Computed values

At the r2SCAN+rVV10 with HSE06 band edges level, the NbRuSb(100)/CaSe(100) heterojunction, coincidence cell 2 shows a valence-band offset (film minus the substrate) of 1.78 eV and a conduction-band offset (film minus the substrate) of -0.0751 eV.
According to r2SCAN+rVV10 with HSE06 band edges, F-43m InP(111)A on R3m InSe(0001), fit 2 has a valence-band offset (film minus the substrate) of 1.00 eV and a conduction-band offset (film minus the substrate) of 1.26 eV.
At the r2SCAN+rVV10 with HSE06 band edges level, the hexagonal MoS2(0001)/hexagonal GaN(0001)A heterojunction shows a valence-band offset (film minus the substrate) of 1.90 eV and a conduction-band offset (film minus the substrate) of 0.144 eV.
At the r2SCAN+rVV10 with HSE06 band edges level, Pnma LaYO3(001) on F-43m LuNiSb(110) shows a valence-band offset (film minus the substrate) of -3.05 eV and a conduction-band offset (film minus the substrate) of 2.96 eV.
At the r2SCAN+rVV10 with HSE06 band edges level, Fd-3m Si(111) on P63/mmc Al5C3N(0001) shows a valence-band offset (film minus the substrate) of 0.808 eV and a conduction-band offset (film minus the substrate) of -0.377 eV.
According to r2SCAN+rVV10 with HSE06 band edges, C2/c SrGeO3(100) on P63/mmc YCuO2(10-10), fit 2 has a valence-band offset (film minus the substrate) of -2.52 eV and a conduction-band offset (film minus the substrate) of -1.18 eV.
At the r2SCAN+rVV10 with HSE06 band edges level, the LiCl(100)/Li2S(111) heterojunction shows a valence-band offset (film minus the substrate) of -2.21 eV and a conduction-band offset (film minus the substrate) of 1.36 eV.
At the r2SCAN+rVV10 with HSE06 band edges level, the GeS(100)/AlInP2(100) [zincblende (110)] heterojunction shows a valence-band offset (film minus the substrate) of 0.492 eV and a conduction-band offset (film minus the substrate) of -0.00586 eV.
According to r2SCAN+rVV10 with HSE06 band edges, P-3m1 CaCd2P2(0001) on F-43m InP(111)A, fit 2 has a valence-band offset (film minus the substrate) of -0.0405 eV and a conduction-band offset (film minus the substrate) of 0.196 eV.
At the r2SCAN+rVV10 with HSE06 band edges level, the Cu2ZnSnSe4(100)/ZnGeAs2(100) heterojunction shows a valence-band offset (film minus the substrate) of -0.214 eV and a conduction-band offset (film minus the substrate) of -0.472 eV.
At the r2SCAN+rVV10 with HSE06 band edges level, the SrS2(112)/MgO(100) heterojunction shows a valence-band offset (film minus the substrate) of 2.38 eV and a conduction-band offset (film minus the substrate) of -1.94 eV.
According to r2SCAN+rVV10 with HSE06 band edges, the RbHoO2(0001)/MgGeP2(100) heterojunction, coincidence cell 2 (remark: 4f levels left out) has a valence-band offset (film minus the substrate) of 0.159 eV and a conduction-band offset (film minus the substrate) of 3.14 eV.